First-principles data

With r2SCAN+rVV10, we obtain for the (110) facet of tetragonal MgAl2SiAs4 [I-4, tetragonal] a surface energy of 1.05 J/m2. With r2SCAN meta-GGA, we obtain for the (101) facet of tetragonal NaPb4LaSe6 [I41/amd, tetragonal] a surface energy of 0.27 J/m2. With r2SCAN meta-GGA, we obtain for the (110) facet of tetragonal Os4Al4Ge3 [P-4c2, tetragonal] (remark: may be polar) a surface energy of 2.23 J/m2. With r2SCAN meta-GGA, we obtain for the (111) surface of Fe5SiB2 [I4/mcm] a surface energy of 2.47 J/m2.